First-principles data

| formula | symmetry | case | theory | E(ε) − E(0) [meV per atom] | direction-averaged in-plane stress σip (positive for tension) [GPa] |
|---|---|---|---|---|---|
| Ti3Sr4O10 | I4/mmm | (001) plane strained biaxially by -1% | r²SCAN | 2.723 | -3.531 |